Q: What does PBE give for HfNbSi$_{4}$ in Amm2, orthorhombic (remark: doubtful: it includes the strain energy of another functional's geometry)?
A: The ΔE$_{f}$ is -0.47 eV/atom.

Q: What does rVV10 give for alpha-tin monoxide (remark: without LO-TO splitting)?
A: The top zone-centre optical mode is 429 cm-1.

Task: estimate the PBE result for bismuth nickelate (BiNiO$_{3}$) in R3c, rhombohedral (+4.5% biaxial strain in (11-20), no Poisson relaxation).
Answer: average nearest-neighbour interatomic distance 2.075 Å, shortest center-to-vertex distance in the Ni coordination polyhedron 1.994 Å and maximum distance from Ni to its first-shell neighbors 2.100 Å

Q: What does PBEsol give for CdZnS$_{2}$ in P3m1, trigonal (+3% (11-20) biaxial strain)?
A: The hole eff. mass (directional harmonic avg.) is 0.405 mₑ, the energy relative to the unstrained structure is 12.91 meV per atom and the average in-plane stress (σ$_{xx}$ + σ$_{yy}$)/2 (tensile > 0) is 3.298 GPa.

Q: What does rev-vdW-DF2 give for Bi$_{2}$CoNiO$_{6}$ in P4mm, tetragonal (+2% strain along the [001] axis, no transverse cell relaxation)?
A: The average nearest-neighbour interatomic distance is 1.986 Å, the shortest center-to-vertex distance in the Co coordination polyhedron is 1.830 Å and the maximum distance from Co to its first-shell neighbors is 1.885 Å.

Task: estimate the PW91 result for Cu$_{2}$Al$_{3}$ in Immm, orthorhombic.
Answer: DOS near E$_{F}$ (about ±0.2 eV) 0.348 states/eV per atom

Q: What does rigid-ion Morse (force field) give for zirconium titanate (ZrTiO$_{4}$) in Cmmm, orthorhombic (+2% uniaxial strain parallel to [100])?
A: The energy relative to the unstrained structure is 4.491 meV per atom and the uniaxial stress (+ tensile, − compressive) is 6.102 GPa.

Task: estimate the HSE06 result for LaAgOS in P3m1.
Answer: calculated minimum vertical band gap 1.070 eV